Computed values

DD-PBE0 on HSE06 geometries predicts that Al on B's site next to B on N's site in h-BN (P63/mmc) (at the measured lattice, charge +3, spin 1/2, about Cs symmetry, nucleus: B with 2 N at 1.40 to 1.43 Å, 3.01 Å from the atom with the most spin, mean of 2 alike) has a ¹¹B isotropic HFCC of -4.62 MHz, a ¹¹B anisotropic hyperfine constant b (A∥ = a + 2b) of 2.30 MHz, a boron-11 quadrupole coupling constant (QCC) of -3.60 MHz and an integrated spin magnetization in the atom's Voronoi volume of 0.042 electrons.